Computed values

Q: What does DFT-PBEsol give for a Ca substitutional on Sr in O12 Sr3 Ta4 [Im-3] (1 in 6)?
A: The density of states within about 0.4 eV of the Fermi level is 0.162 states/eV per atom.

Q: What does HSE06+D3(BJ) give for a neutral H interstitial in F5 Pd1 [C2/c] (36-atom cell, Pd-rich) (remark: doubtful: it includes the strain energy of another functional's geometry)?
A: The formation energy is -4.26 eV.